At the HSE06 on r2SCAN+rVV10 geometries level, an antipolar Pbca HfO2 (001) slab in vacuum (2 cation layers) (hkl relative to a 10.0 Å × 5.2 Å × 5.0 Å cell, unpassivated) (remark: not checked against measurements; the film left that phase as it relaxed, and what it became depends on the search) shows a slab energy in excess of the bulk crystal divided by the total area of both surfaces of 1.277 J m-2, a ΔE vs. bulk monoclinic (P21/c) of 1094.7 meV per cation and an abs. face-to-face vacuum-level offset of 0.00 eV. According to r2SCAN on r2SCAN+rVV10 geometries, a free-standing (010) film of 8 cation layers cut from non-polar orthorhombic (Pbcn) ZrO2 (indexed on a 5.0 × 5.6 × 5.2 Å cell, bare) (remark: not checked against measurements; the Pbcn crystal isn't quite a minimum; the film left that phase as it relaxed, and what it became depends on the search) has a slab energy in excess of the bulk crystal divided by the total area of both surfaces of 1.172 J m-2, a ΔE vs. bulk monoclinic (P21/c) of 364.2 meV per cation and an abs. face-to-face vacuum-level offset of 0.00 eV. At the LDA on r2SCAN+rVV10 geometries level, a free-standing (111) film of 5 cation layers cut from polar orthorhombic (Pca21) Hf0.5Zr0.5O2 (polar axis c, Hf and Zr in alternate planes, with 3 NH3 taken up on each face per 45 Å² cell) (remark: not checked against measurements; includes the effect of the field from its faces' net charge) shows a slab energy in excess of the bulk crystal and free NH3 at 0 K, divided by the total area of both surfaces of 0.147 J m-2, an E_rel w.r.t. monoclinic P21/c bulk and NH3(g) at 0 K of 85.0 meV per cation and an adsorption energy per NH3 relative to the bare film (negative if favorable) of -1.363 eV.